Computed values

| Formula | Space group | Case | Theory | Result |
|---|---|---|---|---|
| VMo8 | I4/mmm | +2.4% biaxial strain in the (001) plane | DFT (LDA) | electronic density of states near the Fermi level (within about 0.2 eV) 0.582 states/eV per atom; strain energy per atom 27.35 meV/atom; average in-plane stress (tensile positive) 11.98 GPa |
| ScNiO3 | R3c | - | DFT-r2SCAN | electronic density of states near the Fermi level (within about 0.2 eV) 0.141 states/eV per atom; spin polarisation of the electronic states near the Fermi level 100 %; shear modulus (VRH average) 71.25 GPa; E_VRH 189.4 GPa; single-crystal elastic constant C11 314.9 GPa; single-crystal elastic constant C12 180.5 GPa |